compound & space group & theory & remark & energy of mixing from Al and In in the P63/mmc structure [meV/atom] \\
\hline
ordered Al0.375In0.625 & Amm2 & r2SCAN & doubtful: the cell and its end members may not have kept one structure & 178.6 \\